| Formula | Symmetry | Functional | Theoretical band gap [eV] |
|---|---|---|---|
| TeF4 | P212121 | HSE06@PBE | 5.2 |